When CaYCo4B4 (P4/mmm, no. 123) is calculated with DFT-r2SCAN, the ρ is 5.61 g/cm^3, the energy relative to competing phases is 3 meV per atom, the cohesive energy (E_coh) is 5.42 eV atom⁻¹ and the density of states at the Fermi level is 0.32 per eV per atom. When Li3TlCl6 (R3) is calculated with r2SCAN+rVV10, the ρ is 3.51 g/cm^3, the energy relative to competing phases is 9 meV per atom and the cohesive energy (E_coh) is 3.15 eV atom⁻¹.